Simulation summary

| crystal | space group | case | method | result |
|---|---|---|---|---|
| monoclinic InTaSe4 | P2/c | - | r2SCAN | mean first-shell distance ⟨R⟩ for the Se site 2.618 Å |
| chalcopyrite AgGaS2 | I-42d | +2.4% uniaxial strain along [110], other dimensions held | MACE-MPA-0 (machine-learned potential) | lowest zone-centre optic mode frequency (negative when imaginary) 42.01 1/cm |